Computed values

r²SCAN+rVV10 gives a surface Ga atom (bonded to 4 O, and to Cl of the adsorbate; 2.1 Å below the adsorbate-free surface's top heavy atom) beside intact adsorbed HfCl4 on InGaZnO4 (amorphous, bare surface) (coverage 0.86 per nm²) (remark: one small patch, and a learned potential made the glass) a shortest Ga–O bond length of 1.81 angstrom, a Ga-O bond length (max) of 1.94 angstrom and a Ga–Cl bond length to the adsorbate of 2.58 angstrom.